| formula | symmetry | method | calculated E$_{gap}$ [eV] | observed |
|---|---|---|---|---|
| ZnGe$_{5}$P$_{2}$ | P-4m2, no. 115 | r²SCAN | 0.00 | - |
| Ti$_{2}$TaW | F-43m, no. 216 | r²SCAN | 0.00 | - |
| Be2GeS4 | I-42m | DD-r2SCANH with spin-orbit coupling | 3.53 | - |
| PbSeO$_{3}$ | P2$_{1}$/m, no. 11 | DD-r2SCANH with spin-orbit coupling | 4.72 | band gap 3.17 eV |
| Zn$_{3}$BeSi$_{2}$O$_{8}$ | R3, no. 146 | HSE06 | 5.35 | - |
| YNb$_{3}$O$_{6}$ | P6$_{3}$22, no. 182 | r²SCAN | 1.72 | - |
| Rh3AlBi2 | P-62m | r²SCAN | 0.00 | - |
| chalcopyrite AgGaS$_{2}$ | I-42d, no. 122 | r2SCANh | 2.26 | band gap 2.56 eV |
| ZnAl4 | I4/m | r²SCAN | 0.00 | - |
| Ba3ScBiSb2 | C2/m | HSE06 | 1.38 | - |
| ilmenite NaNbO$_{3}$ | - | DD-r2SCANH with spin-orbit coupling | 6.90 | NaNbO3 (Pbcm): band gap 3.48 eV |
| ScAu$_{2}$Sn | Fm-3m, no. 225 | r²SCAN | 0.00 | - |